Calculated properties

Calculations on a defect pair of Cl on the C site and P on the C site in 4H-SiC in P63mc (in its lowest form at each charge) with HSE (remark: a charge isn't stable at this strain; not checked against measurements) yield a (0/-1) charge transition level above the VBM at -2% biaxial strain in the (001) plane of 3.009 eV.
Calculations on Ba on Hf's site next to interstitial H in monoclinic HfO2 in P21/c (in its lowest form at each charge) with HSE (remark: it may have changed its form; not checked against measurements) yield a (-1/-3) charge transition level above the VBM at -2% biaxial strain in the (001) plane of 4.225 eV and a defect level E(-1/-3) − E_v, uniaxially stressed along [100] to -1% strain of 4.376 eV.